With r2SCAN+rVV10, we obtain for NiFe₂Te₂ (space group Ibam, no. 72) an atomic volume of 20.2 Å3/atom.
With r2SCAN, we obtain for Ca₂YAg₉ (space group R-3m, no. 166) an atomic volume of 21.0 Å3/atom.
With r2SCAN, we obtain for SrAuGa₃ (space group I4mm, no. 107) an atomic volume of 21.1 Å3/atom.
With r2SCAN, we obtain for Y2Ni3RuGa4 (space group P-4m2) an atomic volume of 16.4 Å3/atom.